| Crystal | System | Theory | Remark | Result |
|---|---|---|---|---|
| unsupported 6-cation-layer Hf0.5Zr0.5O2 (001) slab cleaved from the tetragonal P42/nmc phase | indexed on a 3.6 × 3.6 × 5.2 Å cell, Hf and Zr in alternate planes, with 2 × (O replaced by NH) on each face per 26 Å² cell | r2SCAN+rVV10 | not checked against measurements; it may have no barrier to the lower form; only metastable | mean cation–anion bond length in cation layer 1 (numbered from the surface, average of the two faces) 2.100 Å; mean cation–anion bond length in cation layer 2 (numbered from the surface, average of the two faces) 2.131 Å; mean cation–anion bond length in cation layer 3 (numbered from the surface, average of the two faces) 2.140 Å |
| free-standing (001) slab of polar orthorhombic (Pca21) ZrO2 with 6 cation layers | polar axis c, with 4 H2O taken up on each face and 1 × (H⁺ taken off on the positive face and H⁺ added on the negative face) per 27 Å² cell | r2SCAN+rVV10 | not checked against measurements | layer-averaged bond length for cation layer 1 (layer 1 at the positive polar face) 2.147 Å; layer-averaged bond length for cation layer 2 (layer 1 at the positive polar face) 2.150 Å; layer-averaged bond length for cation layer 3 (layer 1 at the positive polar face) 2.149 Å; layer-averaged bond length for cation layer 4 (layer 1 at the positive polar face) 2.149 Å; layer-averaged bond length for cation layer 5 (layer 1 at the positive polar face) 2.150 Å; layer-averaged bond length for cation layer 6 (layer 1 at the positive polar face) 2.146 Å |
| freestanding anatase-phase (I41/amd) TiO2 nanosheet with (110) faces and 10 cation layers | bare | r2SCAN+rVV10 | not checked against measurements | mean cation–anion bond length in cation layer 1 (numbered from the surface, average of the two faces) 1.812 Å; mean cation–anion bond length in cation layer 2 (numbered from the surface, average of the two faces) 1.958 Å; mean cation–anion bond length in cation layer 3 (numbered from the surface, average of the two faces) 1.930 Å; mean cation–anion bond length in cation layer 4 (numbered from the surface, average of the two faces) 1.949 Å; mean cation–anion bond length in cation layer 5 (numbered from the surface, average of the two faces) 1.942 Å |
| free-standing (011)-oriented film of polar orthorhombic HfO2 (Pmn21, 2 cation layers thick) | indexed on a 3.4 × 5.1 × 3.8 Å cell, bare, faces named by its polarization as cut | r2SCAN+rVV10 | not checked against measurements; the film left that phase as it relaxed, and what it became depends on the search | layer-averaged bond length for cation layer 1 (layer 1 at the positive polar face) 2.107 Å; layer-averaged bond length for cation layer 2 (layer 1 at the positive polar face) 2.107 Å |